Calculated properties

Compound & Symmetry & System & Functional & Remark & Calculated smallest direct gap [eV] & lab value \\
\hline
BaAg2O2 & No. 141 & (110) in-plane biaxial strain of -0.5% & PW91 & - & 1.724 & - \\
ordered MoS0.5Se1.5 & No. 164 & (0001) in-plane biaxial strain of -0.75% & HSE06@PBE & - & 1.937 & - \\
CdI2-type magnesium iodide & - & under +1.12% shear between [1-100] and [11-20] & HSE06@PBE & - & 4.738 & - \\
tetragonal perovskite lead titanate & - & - & GW (G₀W₀@PBE) & - & 3.900 & - \\
2H-tungsten ditelluride & No. 194 & -0.75% uniaxial strain parallel to [1-100] & DFT-PBEsol & - & 0.925 & - \\
In2GaPAs2 & Imm2 & - & DFT (LDA) & doubtful: the gap is so narrow that the bands may be crossed or inverted & 0.027 & - \\
HfS2 & P-3m1 & on the lattice of HfSe2 & HSEsol & - & 2.785 & - \\
Zn2SiO4 & I-42d & +6.75% shear strain between [110] and [001] & GLLB-SC & - & 5.016 & unstrained Zn2SiO4 (willemite, R-3): band gap 5.4 eV \\
ordered Mg0.25Cd0.25Zn0.5O & No. 156 & - & DFT-HSE06 & - & 1.875 & - \\
BaCa2As2 & Cmc21 & - & DFT-HSE06 & - & 1.525 & - \\
indium(I) iodide & No. 63 & at 1.5 gigapascals & DFT-PBEsol & - & 0.999 & - \\
GeSi5C6 & No. 157 & (10-10) in-plane biaxial strain of +0.5% & GW (G₀W₀@PBE) & - & 3.127 & - \\
BaMgTe4 & No. 14 & in the CaMgTe4 lattice & PBE0@PBE & - & 2.494 & - \\
ZrTiSnSe6 & - & two-dimensional structure & DFT (LDA) & doubtful: the gap is so narrow that the bands may be crossed or inverted & 0.394 & - \\
ordered Hf0.5Zr0.5Ge0.5Si0.5O4 & No. 82 & (001) in-plane biaxial strain of +1.6%, no out-of-plane cell relaxation & HSE06@PBE & - & 6.013 & - \\
ordered GaTe0.75S0.25 & No. 156 & (0001) in-plane biaxial strain of -2% & PBE0@PBE & - & 1.656 & - \\
CaZn2P2 & No. 164 & -3% uniaxial strain parallel to [0001] & HSE06@PBE & - & 1.577 & - \\
MgSiO3 & C2/m & +0.75% uniaxial strain along [010] & HSE06@PBE & - & 6.511 & unstrained MgSiO3 (enstatite, Pbca): band gap 8.8 eV (300 K, normal-incidence specular reflectance) \\
2H-gallium arsenide & - & +0.75% uniaxial strain parallel to [0001] & WC & - & 0.197 & unstrained GaAs (F-43m): band gap 1.42 eV (300 K, bulk) \\
LiC & No. 71 & (001) in-plane biaxial strain of +4.5%, no out-of-plane cell relaxation & HSE06@PBE & - & 4.894 & - \\
As2Se3 & - & sheet, +2.4% uniaxial strain along a shortest lattice vector, other dimensions held & HSE06+D3(BJ) & - & 1.239 & - \\
scheelite-type calcium tungstate & - & (001) in-plane biaxial strain of -3%, no out-of-plane cell relaxation & HSE06@PBE & - & 5.829 & - \\
ordered Ge0.75Si0.25 & No. 115 & +1% uniaxial strain parallel to [001] & rev-vdW-DF2 & doubtful: the gap is so narrow that the bands may be crossed or inverted & 0.286 & - \\
La2O2Te & I4/mmm & - & GW (G₀W₀@PBEsol) & - & 3.587 & - \\